{"compound": "TcAs4", "space_group": "C2/c", "method": "HSE06", "volume [Å³/atom]": 19.0}
{"compound": "Cu6Co2Al5Se12", "space_group": "P-4m2", "method": "PBEsol", "heat of formation [eV per atom]": -0.47}